Calculated properties

polar orthorhombic (Pca21) HfO2 with La on 6.25% of the cation sites and Nb on 6.25% of the cation sites, epitaxially strained to the (001) plane of the polar phase at -2% biaxial strain, in its own lowest-energy orientation, single Hf28La2Nb2O64 SQS by r²SCAN+rVV10 => V per cation 33.69 Å^3, mean of the two in-plane normal stresses (positive in tension) -1.1 GPa
tetragonal BaTiO3 in P4mm, Cu_Ti center, under the most favourable growth conditions for the dopant, Δμ_Cu = -0.47 eV and Δμ_Ti = -8.88 eV relative to the elemental phases by r²SCAN with HSE06 band edges (remark: the perfect host is probably unstable at 0 K; not checked against measurements) => formation energy in the 0 charge state with the Fermi level at the valence band maximum 1.98 eV, defect formation energy at mid-gap 0.19 eV
gaseous AlH2(vinyl), name: dihydrido(vinyl)aluminium by binary-encounter-Bethe (BEB) theory on G0W0 levels//ωB97X-D3(BJ) (remark: this method missed its lab check) => maximum total electron-impact ionization cross section 9.33 Å²
Si₃≡C• defect near the nitrided SiO2/4H-SiC interface on the (0001) and (000-1) faces, 0.9 Å into the 4H-SiC from interface 2, the C face, (000-1), of 4H-SiC against nitrided SiO2, total charge 0, reaction: C-H + H′2 → C-H′ + HH′ by r2SCAN (remark: one path at one site in one model; the same calculation in HSE06 missed its lab check) => E(initial) w.r.t. isolated passivated site (q = 0) + gas-phase H2 1.02 eV, energy of the transition state with respect to a lone neutral passivated site and a free H2 molecule 3.50 eV, energy of the final state with respect to the neutral passivated site alone and a free H2 molecule 1.02 eV